Simulation summary

monoclinic HfO2 (P21/c), Si on Hf's site next to interstitial F by DFT-HSE06 (remark: some electrons of Si_Hf–F_i(-3) may be the host's own; Si_Hf–F_i can rearrange into a lower defect) -> transition level above valence band (-1/-3) 5.24 eV, transition level below conduction band (-1/-3) 0.45 eV
Hf6C5O (C2/m, no. 12) by DFT-r2SCAN -> formation energy -1.42 eV/atom
Cu2HgSiSe2.5S1.5 (Pmn2_1, no. 31), random alloy by DFT-HSE06 -> computed gap bowing 0.02 eV
MoC0.733P0.267 (P-6m2), random alloy by DFT-r2SCAN -> formation energy -0.16 eV/atom
TiSn2O4 (P4_2/mbc, no. 135), v_{O}, site 8g at 0.34 0.84 0.25 by r²SCAN with HSE06 band edges (remark: further charges may be stable) -> zero phonon line (electron capture at charge +2) 1.22 eV, relaxation energy (electron capture at charge +2) 0.43 eV, mean phonon energy (electron capture at charge +2) 48 meV, lower bound on the Huang Rhys factor (electron capture at charge +2) 8.9, classical barrier to nonradiative capture (electron capture at charge +2) 0.37 eV, emission peak if radiative (electron capture at charge +2) 0.79 eV
zinc-blende GaP, He diffusing interstitially, q = 0 by CCSD(T) embedded in RPA+ (remark: The region's orbitals weren't clearly set apart from the rest in both structures, so the two regions may not be alike) -> migration barrier (in all three dimensions) 0.78 eV
AgZn2InS4 (I-42m, no. 121), (110) surface plane, outermost layer Zn2S2, subsurface AgInS2, from the bulk band edges by DFT-r2SCAN -> ionization energy 6.23 eV
TaFeP (Pnma) by DFT-r2SCAN -> volume 12.4 Å³/atom
Co4N (Pm-3m, no. 221) by DFT-r2SCAN -> nearest neighbours (Co–N) 1.85 Å, nearest neighbours (Co–Co) 2.62 Å
Ta9VO25 (I-4), interstitial V by r²SCAN with HSE06 band edges (remark: further charges may be stable) -> emission width at 300 K (electron capture at charge +4) 0.74 eV
Cu3GaAl2Se6 (C2, no. 5), Si_{Ga}, in the growth that favours it most by r²SCAN with HSE06 band edges (remark: further charges may be stable) -> formation energy with Fermi level at valence band top (charge +1) -0.22 eV, formation energy with Fermi level at valence band top (charge 0) 1.53 eV, formation energy with Fermi level at valence band top (charge -1) 3.16 eV
Sr3TeS2 (Immm), Te vacancy by r²SCAN+rVV10 with HSE06 band edges (remark: further charges may be stable) -> unpaired electrons (charge +2) 0.00, unpaired electrons (charge +1) 1, unpaired electrons (charge 0) 0.00